Simulation summary

Task: estimate the r2SCAN+rVV10 result for rhombohedral Cs8HI4Br3 [R-3m].
Answer: magnitude of C_Q(Br) 8.36 MHz and frequency of the uppermost Br NQR line 4.48 MHz